Computed values

compound  space group  system  method  remark  result
α-quartz SiO2(0001) with a geminal silanol coverage of 9.7 nm⁻² after HCl addition at 5.6 nm⁻²  -  one impact of a neutral 25 eV Ar atom, incident along the normal, on a line that passes 1.41 Å from Cl 2.6 Å above the top and 1.92 Å from H 2.7 Å above the top, slab at 0 K, depths below the host's highest atom, negative above it  r2SCAN molecular dynamics  the total energy wasn't well conserved; one trajectory, not a mean  potential energy gained by the system at time 508.1 fs 4.47 eV
Si  Fd-3m, #227  substitutional Ag on the Si site at the 30° Shockley partial dislocation, Burgers vector 1/6⟨112⟩, line along ⟨110⟩, glide plane (111), core structure: glide set, with its core atoms paired along the line, one defect per 15.4 Å of line  r²SCAN  this method missed its lab check  defect–dislocation binding energy at midgap EF, q = -1 at the core and q = 0 in the bulk, positive for attraction 1.35 eV; binding energy to the dislocation in charge state +1 (positive = attractive) 1.27 eV; binding energy to the dislocation in charge state 0 (positive = attractive) 1.28 eV; binding energy to the dislocation in charge state -1 (positive = attractive) 1.51 eV
aqueous cleavage of the Si-Si bond of SiH2-Si on an edge of a ten-atom cage cut from silicon and capped with H, as on a (100) face (a cluster model of silicon) by acid hydrolysis with H3O⁺  -  adduct-free direct pathway, 1 M etchant, 3 added explicit waters  LC-ωPBE-D3(BJ)/SMD//B3LYP-D4  this method missed its lab check; probably too high, as the hydronium must stay beside the bond  ΔG(separated reactants → reactant complex) at 25 °C 31.3 kJ/mol; free-energy barrier from the separated reactants for Si–O bond formation and Si–Si bond cleavage with 2 hydrogen transfers at 25 °C 181.8 kJ/mol; Gibbs free energy of the product complex relative to the separated reactants at 25 °C 18.9 kJ/mol
gas-phase oxidative addition Ru(PhEt) + PH3 → RuH(PhEt)(PH2)  -  PhEt: ethylbenzene  ωB97X-D3(BJ)  -  net atomic charge of Ru in the product from Hirshfeld population analysis 0.18 e
a-HfO2 with F coverage of 6.7 nm⁻²  -  N atom (bonded to 2 C and Hf, and to Hf of the surface; one of 2 alike) of intact adsorbed Hf(NMe2)4, adsorbate coverage of 0.84 per nm²  r2SCAN ΔSCF on r2SCAN+rVV10 geometries  not checked against measurements; one small patch, and a learned potential made the glass; the surface is metastable, as it has a lower form  N 1s ΔBE (ref.: N bound to 2 C and 1 Hf in gaseous Hf[N(CH3)2]4) 1.14 eV; initial-state component of the N 1s XPS chemical shift with respect to N bonded to 2 C and Hf in gaseous tetrakis(dimethylamido)hafnium 2.12 eV; electronic relaxation contribution to the nitrogen 1s core-electron binding energy shift relative to N bound to 2 C and Hf in gas-phase Hf[N(CH3)2]4 -0.98 eV
amorphous In-Ga-Zn oxide (In:Ga:Zn = 2:1:2)  -  O atom (bonded to 1 In, 1 Ga and 1 Zn; 3.84 Å from the defect) at an O vacancy with one H 2.2 Å away (charge -1; as H on metal; the missing O was bonded to 1 In and 3 Zn; the metals nearest to the vacant site are Zn at 1.5 Å, In at 1.9 Å, Zn at 2.4 Å, Zn at 2.5 Å and Zn at 3.7 Å)  r²SCAN  not checked against measurements; a learned potential made the glass; metals trap two of the electrons, and in HSE06 such forms are almost never as stable as charge +1; without the cell's charged background, about 0.2 eV higher per unit of positive charge; with the core hole its sign may differ  initial-state O 1s binding energy relative to the average for oxygen in the defect-free film -0.56 eV; initial-state contribution to the O 1s binding energy shift, referenced to the same atom with no defect present -0.02 eV
antipolar Pbca-HfO2 with 6.25% of the host cations replaced by lanthanum and 1.56% of the oxygen sites left vacant to compensate  -  Hf30La2O63 SQS supercell, one configuration, matched to the polar phase's (001) plane at -2% biaxial strain, own lowest-energy orientation  HSE06 on r2SCAN+rVV10 geometries  not checked against measurements  film energy relative to the polar orthorhombic phase (Pca2_1) film -45.0 meV per formula unit
theta-Al2O3  -  O-site F neighboring O-site N (FO–NO), charge +1, spin 1/2, on the O site with 3 Al at a mean 1.83 Å and the O site with 3 Al at a mean 1.79 Å, about C1 symmetry, nucleus: Al with 3 O at 1.75 to 1.79 Å and 1 N at 1.84 Å, 1.84 Å from the atom with the most spin  DD-PBE0 on HSE06 geometries  the isotropic part lacks core polarization  isotropic component of the aluminum-27 hyperfine interaction -33.9 MHz; ²⁷Al anisotropic hyperfine constant b (A∥ = a + 2b) 0.75 MHz
bare anatase TiO2(101)  -  Cl atom (bonded to Ti of the surface) of reacted SiHCl3 (split into Cl2HSi (on O and Ti) and Cl (on Ti)), coverage 0.86 per nm²  HSE06 ΔSCF on r2SCAN+rVV10 geometries  its lab check passed, but had no case like this; other products may be lower  Cl 2p3/2 core ionization energy (relative to the vacuum level of the surface with no adsorbate, calibrated using one experimental peak) 203.28 eV
substrate-free (0001) slab of 6 cation planes cut from hexagonal La2O3 (space group P-3m1)  -  indexed on a 3.9 × 3.9 × 6.1 Å cell, 2×2 cell, bare, doped with 2 N for O and 1 O vacancy per 53 Å² cell, dopants in the second cation layer  PBEsol on r2SCAN+rVV10 geometries  not checked against measurements  E_sol (NH3 in, H2O out) 3.628 eV per N; E_vac offset change vs. undoped film (dopant-side face − far face) -0.42 eV
substitutional Ni replacing one N atom at a depth of 2.4 Å beneath the N-terminated ε-TaN(10-11) surface  -  -  RPBE on rescaled rev-vdW-DF2 geometries  the same calculation in rev-vdW-DF2 missed its lab check on pure metals  substitution energy (Ni taken from ferromagnetic solid Ni, N returned to gaseous NH3 minus 3/2 H2) 4.22 eV; E_seg (vs. equivalent site 4.8 Å deep, negative when this site is preferred) -0.70 eV
isolated Co adatom on 2 ML of pseudomorphic Al on Ru(0001)  -  -  r2SCAN+rVV10  the adatom is metastable, as it's lower once it enters or rearranges the surface; the added element's arrangement is assumed  nearest-neighbor Al distance at the lowest-energy site 2.34 Å; height above the topmost atom of the clean surface at the most stable adsorption site 1.64 Å; size of the adatom's Hirshfeld spin moment at its lowest-energy binding site 1.78 Bohr magnetons
diamond-cubic Ge  Fd-3m, #227  substitutional Si neighboring a Li interstitial (Si_Ge–Li_i), at the measured lattice, charge +1, atom: Ge with 3 Ge at 2.44 to 2.50 Å, 1 Si at 2.45 Å and 1 Li at 2.53 Å, 2.4 Å from the defect  HSE06 ΔSCF on r2SCAN geometries  such values missed their lab check; one k-point can split like atoms by about 0.3 eV  Ge 2p BE shift vs. pristine crystal 0.35 eV
cubic GaAs  -  As-site Te neighboring a Ga vacancy defect (TeAs–VGa), minimum-energy configuration at every charge state  r²SCAN  -  ΔV_rel (q = -1, EF = EV) -4.4 Å³; Ω_rel for q = -1 with EF at the conduction-band minimum -22.1 Å³; biaxial strain coefficient of the defect formation energy ((001) plane, tensile positive), lowest value over all orientations, charge state -1, Fermi energy at the valence-band edge 7 meV/%; maximum dE_f/dε over defect orientations for biaxial tensile strain in the (001) plane, q = -1, EF at the VBM 30 meV/%; lowest slope of formation energy vs. tensile strain among defect orientations, uniaxial stress along [110], charge -1, Fermi level at the valence band maximum -16 meV/%; strain coefficient of the formation energy (tension positive) for uniaxial loading along [110] with free lateral relaxation, most positive over orientations, charge -1, Fermi level at EV 29 meV/%
Ge-alloyed polar Pca2₁ Hf0.75Zr0.25O2 with Ge on 3.12% of cation sites  -  fully relaxed, one Hf23Zr8GeO64 SQS, uniform shift-across (SA) switching path through Pbcm, O passing through the cation planes  PBEsol  not checked against measurements  ΔEsw (switching barrier) 160.6 meV per formula unit; energy difference between the reversed and initial states at fixed dopant positions -0.3 meV per formula unit; spontaneous polarisation along c, taken as half the switched charge 71.3 μC/cm²
wurtzite BeO  -  Be-site B (BBe), net spin moment: 0 μB for charge -3, 1 μB for charge -4, metastable defect configuration for charge -4  r²SCAN  the same atoms are lower as another defect; an unsure charge correction; this method missed its lab check  (3−/4−) level relative to the valence band maximum 8.42 eV; (3−/4−) level's depth below the conduction band minimum 0.14 eV